Crystal; Space group; Case; Theory; CBM depth below vacuum [eV]
InAlPAs; Pmm2; (010) surface, 10.2 Å film; DFT-LDA; 4.36
Nowotny–Juza ZnLiAs (110) surface; -; film thickness 8.3 Å; r2SCAN meta-GGA; 2.76